Calculated properties

According to rev-vdW-DF2, an ordered monolayer of the phosphonic acid C4H11O3P (R-PO(OH)2 → RPO3H* + ½ H2, R = butyl) on bare Cu(100) (4.51 molecules per nm², 2 per cell) (remark: this kind of calculation missed its lab check; such tilts were far too large) has a mean chain tilt from the substrate normal of 38 °.